First-principles data

We ran the study of a defect (r²SCAN, against HSE06's band edges) on Se on As's site in Be2GeSiAs4 [I-4] and found that its defect formation energy (DFE) with EF at the center of the band gap, under defect-favoring growth conditions is 1.13 eV.
We ran the study of a defect (r²SCAN, against HSE06's band edges) on a Ru-for-Mg substitution in ordered Mg0.75Cd0.25S [P-43m, no. 215] and found that its defect formation energy (DFE) with EF at the center of the band gap, under defect-favoring growth conditions is 2.53 eV.
When an interstitial H atom in Sn3S4 [C2/m, no. 12] is calculated with the study of a defect (r²SCAN+rVV10, against HSE06's band edges), the defect formation energy (DFE) with EF at the center of the band gap, under defect-favoring growth conditions is 0.47 eV.
We ran the study of a defect (r²SCAN, against HSE06's band edges) on a Fe-for-Si substitution in sillenite Bi12SiO20 and found that its defect formation energy (DFE) with EF at the center of the band gap, under defect-favoring growth conditions is -0.05 eV.
When antisite Zn on the Sn sublattice in ZnIn2SnO6 [R3, no. 146] is calculated with the study of a defect (r²SCAN, against HSE06's band edges), the defect formation energy (DFE) with EF at the center of the band gap, under defect-favoring growth conditions is 3.13 eV.
When P on Te's site in In7Te10 [R32] is calculated with the study of a defect (r²SCAN+rVV10, against HSE06's band edges), the defect formation energy (DFE) with EF at the center of the band gap, under defect-favoring growth conditions is 1.13 eV.
We ran the study of a defect (r²SCAN, against HSE06's band edges) on an interstitial Co atom in pyrochlore Sc2Si2O7 [Fd-3m, no. 227] and found that its defect formation energy (DFE) with EF at the center of the band gap, under defect-favoring growth conditions is 4.47 eV and its interstitial E_f at EF = Eg/2 (elemental chemical potential) is 4.47 eV.
We ran the study of a defect (r²SCAN, against HSE06's band edges) on interstitial Mg in Cd2Ge2AsP3 [C2] and found that its defect formation energy (DFE) with EF at the center of the band gap, under defect-favoring growth conditions is 1.87 eV and its interstitial E_f at EF = Eg/2 (elemental chemical potential) is 0.68 eV.